Computed values

RPBE predicts that interstitial B at the coincidence heterointerface joining Al-terminated θ-phase CuAl$_2$(001) to N-terminated WC-structured TaN(0001) (interfacial solute density of one atom per 1.08 nm², 3:15 surface cells in coincidence at 15°, TaN side strained by 0.1% and -3.7%) (remark: the same calculation in r2SCAN missed its lab check; an idealized interface, with no sites tried inside the TaN; may depend strongly on the coverage; the conductor would break within itself first; the fracture surfaces are metastable) has a Rice-Wang ΔW$_{sep}$ per solute, solute retained on the cleaved CuAl$_2$ surface (< 0 embrittling) of -0.19 eV. rev-vdW-DF2 predicts that H in-diffusion at Al-terminated Al$_3$Ta(110) (H areal density 1.4 nm⁻², from the energetically preferred site in the top 2.15 Å to that 2.15–5 Å below the surface) (remark: not checked against measurements; a lower minimum on the outer side makes the barrier from there higher; not the effective barrier, as the route passes a lower minimum that would trap the atom) has an E$_{TS}$ − E$_{IS}$ without zero-point energy of 0.35 eV. r2SCAN+rVV10 predicts that a Pca2_1 HfO$_2$ (111) slab in vacuum (5 cation layers) (polar axis c, 1 O²⁻ added on the positive face and 1 O²⁻ removed from the negative face per 45 Å² cell) (remark: not checked against measurements) has an interlayer relaxation between cation layers 1 and 2 relative to the bulk (numbered from the positive polar surface) of -0.6 % and an interlayer relaxation between cation layers 4 and 5 relative to the bulk (numbered from the positive polar surface) of -0.5 %. optB88-vdW//rev-vdW-DF2 predicts that the reaction MoHCp(CO)3* → MoH(CO)3* + (Cp)* on Mo(110) precovered with 1.7 (Cp) per nm² (1.75 nm² cell) (remark: the same calculation in rev-vdW-DF2 missed its lab check on clean surfaces' barriers; an adsorbed state may be short-lived; it may split as it lands; only an estimate, as no saddle converged) has an activation barrier relative to the adsorbed reactant of 2.81 eV. TASK gives a near-interface V_Si at the polar faces of 4H-SiC under nitrided SiO$_2$ (6.4 Å into the 4H-SiC from interface 2, the C face, (000-1), of 4H-SiC against nitrided SiO2, at a site bonded to 4 C) (remark: one site in one model; the same calculation in HSE06 missed its lab check) a Hubbard U of the defect level, U_eff, with q = -2 as the middle charge state of 0.44 eV and a Hubbard U of the defect level, U_eff, with q = -3 as the middle charge state of 0.49 eV. HSE06-D3(BJ) on r2SCAN+rVV10 geometries gives one Br atom on free-standing monolayer 1H-WSe2 with two Se vacancies, one in each face and as close as they can be (remark: r2SCAN+rVV10 missed the one such barrier measured; bonds of the sheet break open; new bonds form within the sheet; an electronic state is unsure; the atom probably desorbs more easily than it passes; partly strain, at r2SCAN+rVV10's lattice constant) an energy barrier for passing through the sheet from the landing site of 2.88 eV. HSE06 hybrid DFT predicts that W on Hf's site beside a vacancy of S in free-standing monolayer 1T-HfS2 (remark: a charge is only barely stable; such values missed their lab check) has a (0/-1) level relative to the valence band maximum of 2.14 eV, a (0/-1) level's depth below the conduction band minimum of 0.04 eV and an ε(0/-1) − E$_{vac}$ of -4.92 eV. DFT (PBEsol) predicts that the band of the Al-O stretch of O bonded to Al, In and Zn (mixed with the Zn-O stretch of O bonded to Al, In and Zn; the higher in wavenumber of 2 such; one mode per cell) at the reacting site after the step O-H* + O-AlCl2* → (O)2AlCl* + HCl (earlier: AlCl3 monomer binds at O-H and loses Cl as HCl) on amorphous InGaZnO$_4$ with a surface OH density of 6.9 nm⁻² (computational cell 1.2 nm² in area) (remark: such values missed their lab check in r2SCAN+rVV10; one small patch, and a learned potential made the glass; other bonds also changed, which the equation doesn't show; the product may have lower forms) has a harmonic wavenumber of 642 cm-1. PBE0-D3(BJ)//ωB97X-D3(BJ) gives the gas-phase protolysis Sb(N(CH$_3$)$_2$)3 + HCl → Sb(N(CH$_3$)$_2$)2Cl + HN(CH$_3$)$_2$ an enthalpy change of the reaction at 298 K of -85.5 kJ mol⁻¹. harmonic transition-state theory on r2SCAN+rVV10//rev-vdW-DF2 gives W(CH$_3$)$_6$* dissociation to W(CH$_2$)(CH$_3$)$_5$* + H* at the (110) surface of tungsten (remark: the same calculation in rev-vdW-DF2 missed its lab check on barriers) a lg(k$_{rev}$/s⁻¹) at 300 °C, site-normalised, unit coverages of -21.1. TASK predicts that interstitial H near the HfO$_2$/GaAs(001) interface, the GaAs being Ga-terminated (4.4 Å into the amorphous HfO2 from interface 2, the lower cation-terminated (001) face of GaAs against HfO2, bonded to 1 O at charge +1, bonded to 2 Hf at charge -1) (remark: one site in one model; shallow levels aren't counted; includes a wider rearrangement of the stack) has a charge state stable throughout the band gap of GaAs of 1 e. r2SCAN+rVV10 gives the reaction O-W(NtBu)2(NMe2)* + H2O → O-W(NtBu)(NHtBu)(NMe2)(OH)* (addition across a double bond; following O-H* + W(NtBu)2(NMe2)2 → O-W(NtBu)2(NMe2)* + HNMe2; the grafted W is bonded to one O of the surface) on SiO$_2$(101) (α-cristobalite, 4.9 single silanols/nm²) (simulation box cross-sectional area: 1.63 nm2) (remark: charges from the smooth valence density) a q$_{Bader}$ of the atoms that came from the gas, at the transition state of 0.03 e and a total Bader charge of the atoms that came from the gas, with the products adsorbed of 0.06 e. RPBE//rev-vdW-DF2 gives CH$_3$N on the Al-terminated (10$\bar{1}$1) surface of Ni$_2$Al$_3$ (remark: the same calculation in rev-vdW-DF2 missed its lab check) a formation energy taking CH$_4$(g), NH$_3$(g) and H$_2$(g) as reference states of 0.41 eV. r2SCAN meta-GGA gives Hf-doped GaN (P63mc, 6.25% of Ga sites substituted, 2.7×10²¹ cm⁻³) (without spin-orbit coupling, periodic arrangement of neutral dopant atoms, undoped bulk r2SCAN cell dimensions) (remark: the same calculation in HSE06 missed its lab check) a Drude effective mass in the c direction of the dopant-free host with the same number of electrons in rigid bands of 0.593 m_e and an in-plane (⊥ c) electron optical mass for the rigid-band host at equal carrier concentration of 0.663 m_e. r2SCAN meta-GGA predicts that a Zn atom (bonded to 4 O; 2.70 Å from the defect) at an O vacancy (charge +2; the missing O was bonded to 2 Ga and 1 Zn; nearest metals Ga at 2.0 Å, Zn at 2.1 Å, Zn at 2.7 Å, Ga at 3.2 Å and Ga at 3.2 Å) in amorphous mixed oxide of indium, gallium and zinc in the atomic proportions 2:3:1 (remark: such values missed their lab check; a learned potential made the glass; includes a lasting rearrangement of the glass) has a nuclear quadrupole coupling constant C_Q of ⁶⁷Zn of 29.1 MHz and an EFG asymmetry parameter η of 0.16. optB88-vdW on rev-vdW-DF2 geometries gives an ordered monolayer of the phosphonic acid C6H7O3P (R-PO(OH)2 → RPO3H* + H*, R = phenyl, H* on a surface anion) on uncoated AlN(10$\bar{1}$0) substrate (packing density 3.24 molecules/nm², 1 per supercell) (remark: this kind of calculation missed its lab check; such changes were mostly too negative; protons moved, so the layer isn't quite the equation's product) a work function change upon coating (vacuum level shift, no band bending) of 0.69 eV.